PBEsol gives a perovskite BaZrO$_{3}$ supercell of 8 formula units with 1 Ba replaced by Bi and another 1 by Li (lowest arrangement found, stress-free, space group P4mm, pseudocubic axes a ≤ b ≤ c) (remark: the same calculation in PBEsol on the r2SCAN+rVV10 structure missed its lab check) an optical dielectric constant along the a axis of 4.92, an ε$_{∞}$ along b of 4.92 and a high-frequency dielectric constant along c of 4.88.
PBEsol gives anatase-phase TiO$_{2}$ with 1 Ti replaced by V and 1 O replaced by N in a cell of 16 formula units (lowest arrangement found, stress-free, space group Pm, the ideal anatase cell's axes a ≤ b) (remark: the same calculation in PBEsol on the r2SCAN+rVV10 structure missed its lab check) an optical dielectric constant along the a axis of 7.02, an ε$_{∞}$ along b of 6.92 and a high-frequency dielectric constant along c of 6.45.
PBEsol on r2SCAN+rVV10 geometries gives perovskite SrTiO3 with 1 Ba for Sr and 1 Zr for Ti in 8 formula units (one quasi-random cell, stress-free, space group R3, pseudocubic axes a ≤ b ≤ c) (remark: this method missed its lab check) an optical dielectric constant along the a axis of 5.81, an ε$_{∞}$ along b of 5.81 and a high-frequency dielectric constant along c of 5.81.
PBEsol predicts that a SrTiO$_{3}$/SrHfO$_{3}$ superlattice (perovskite structure, (001) orientation) (2 and 2 cation planes in turn, stress-free, space group Pmc21, pseudocubic axes a ≤ b) (remark: the same calculation in PBEsol on the r2SCAN+rVV10 structure missed its lab check) has an optical dielectric constant along the a axis of 4.93, an ε$_{∞}$ along b of 4.93 and a high-frequency dielectric constant along c of 5.08.
PBEsol on r2SCAN+rVV10 geometries gives perovskite BaTiO3 with 1 C for Ti in 8 formula units (stress-free, space group R3m, pseudocubic axes a ≤ b ≤ c) (remark: this method missed its lab check; functionals give different forms of the perovskite cell) an optical dielectric constant along the a axis of 5.36, an ε$_{∞}$ along b of 5.36 and a high-frequency dielectric constant along c of 5.36.
PBEsol gives a (110) superlattice of rock-salt MgO and ZnO (1 and 1 cation planes in turn, stress-free, space group P4/mmm, pseudocubic axes a ≤ b) (remark: the same calculation in PBEsol on the r2SCAN+rVV10 structure missed its lab check) an optical dielectric constant along the a axis of 4.27, an ε$_{∞}$ along b of 4.27 and a high-frequency dielectric constant along c of 4.28.
PBEsol predicts that perovskite CaTiO3 with 1 Sr for Ca and 1 Hf for Ti in 8 formula units (one quasi-random cell, stress-free, space group P1, pseudocubic axes a ≤ b ≤ c) (remark: the same calculation in PBEsol on the r2SCAN+rVV10 structure missed its lab check) has an optical dielectric constant along the a axis of 5.91, an ε$_{∞}$ along b of 5.82 and a high-frequency dielectric constant along c of 5.84.
LDA gives a (111) superlattice of perovskite BaTiO3 and BaZrO3 (2 and 2 cation planes in turn, stress-free, space group R-3m, pseudocubic axes a ≤ b ≤ c) (remark: the same calculation in PBEsol on the r2SCAN+rVV10 structure missed its lab check) an optical dielectric constant along the a axis of 5.69, an ε$_{∞}$ along b of 5.69 and a high-frequency dielectric constant along c of 5.69.